Simulation summary

Al2CoPt (space group Fm-3m) by r2SCAN => minimum optical phonon frequency ω_min at the Γ point (imaginary modes negative) 173.7 cm⁻¹
Sn5MgO6 (space group Cm) by MACE-MPA-0 (machine-learned potential) => minimum optical phonon frequency ω_min at the Γ point (imaginary modes negative) 42.56 cm⁻¹
delafossite CuInO2 (space group R-3m) by optB88-vdW => minimum optical phonon frequency ω_min at the Γ point (imaginary modes negative) 120.1 cm⁻¹
CsCl-type LaHg (space group Pm-3m), +3% biaxial strain in the (001) plane, other dimensions held by PBEsol => minimum optical phonon frequency ω_min at the Γ point (imaginary modes negative) 64.51 cm⁻¹
CrNiPt2Cd2 (space group R3m) by PET-OMat-S (machine-learned potential) (remark: not the ground state) => minimum optical phonon frequency ω_min at the Γ point (imaginary modes negative) 26.55 cm⁻¹
TiCdO3 (space group R3c), lattice parameters set to ZnTiO3 values by PBEsol => minimum optical phonon frequency ω_min at the Γ point (imaginary modes negative) 96.86 cm⁻¹
InGa4P4As (space group R3m) by GFN1-xTB (tight binding) => minimum optical phonon frequency ω_min at the Γ point (imaginary modes negative) 41.29 cm⁻¹
W2HfS3Se3, two-dimensional crystal, biaxially strained in plane by +1.5% by PBEsol => minimum optical phonon frequency ω_min at the Γ point (imaginary modes negative) 60.28 cm⁻¹
BN (space group Fmm2), -2% [010] uniaxial strain by rev-vdW-DF2 => minimum optical phonon frequency ω_min at the Γ point (imaginary modes negative) 739.4 cm⁻¹
CdLi2SiSe4 (space group I-4) by MACE-MPA-0 (machine-learned potential) => minimum optical phonon frequency ω_min at the Γ point (imaginary modes negative) 58.57 cm⁻¹
GaSBr (space group Pmmn) by PBE+D3(BJ) => minimum optical phonon frequency ω_min at the Γ point (imaginary modes negative) 13.33 cm⁻¹, ⟨ε∞⟩ 6.374, isotropically averaged refractive index n(λ → ∞) 2.525
MoWS6 (space group P4mm) by PET-OMAD-S (machine-learned potential) => minimum optical phonon frequency ω_min at the Γ point (imaginary modes negative) -92.09 cm⁻¹
orthorhombic Ca2Si, -1% [010] uniaxial strain by r2SCAN => minimum optical phonon frequency ω_min at the Γ point (imaginary modes negative) 93.55 cm⁻¹
In4N3F3 (space group C2) by SevenNet-0 (machine-learned potential) => minimum optical phonon frequency ω_min at the Γ point (imaginary modes negative) 95.86 cm⁻¹
B2NP (space group P-6m2) by optB88-vdW => minimum optical phonon frequency ω_min at the Γ point (imaginary modes negative) -225.2 cm⁻¹
BiCuLi2 (space group Fm-3m), at a pressure of 16 GPa by PBEsol => minimum optical phonon frequency ω_min at the Γ point (imaginary modes negative) 113.8 cm⁻¹
marcasite-type RuAs2 (space group Pnnm), +1.5% uniaxial strain along [010] by PBEsol => minimum optical phonon frequency ω_min at the Γ point (imaginary modes negative) 128.9 cm⁻¹
L12 CuAu3, +1% [001] uniaxial strain by r2SCAN => minimum optical phonon frequency ω_min at the Γ point (imaginary modes negative) 78.06 cm⁻¹
rock-salt ScN (space group Fm-3m), +2% biaxial strain in the (111) plane by PBE => minimum optical phonon frequency ω_min at the Γ point (imaginary modes negative) 243.2 cm⁻¹
HfScSi (space group P6_3/mmc) by MACE-MPA-0 (machine-learned potential) => minimum optical phonon frequency ω_min at the Γ point (imaginary modes negative) 105.5 cm⁻¹
AgB3P3 (space group Pm) by PET-OMAD-S (machine-learned potential) => minimum optical phonon frequency ω_min at the Γ point (imaginary modes negative) -131.8 cm⁻¹
zinc-blende InAs (space group F-43m), biaxial ε∥ = -4.5%, (001) plane by GFN1-xTB (tight binding) => minimum optical phonon frequency ω_min at the Γ point (imaginary modes negative) 234.9 cm⁻¹
SiGe (space group R-3m), uniaxial ε_[11-20] = +2%, ε⊥ = 0 by PET-OMat-S (machine-learned potential) => minimum optical phonon frequency ω_min at the Γ point (imaginary modes negative) 77.76 cm⁻¹
Pb4TiRuTa2O12 (space group I4/mmm) by MACE-MPA-0 (machine-learned potential) => minimum optical phonon frequency ω_min at the Γ point (imaginary modes negative) -101.8 cm⁻¹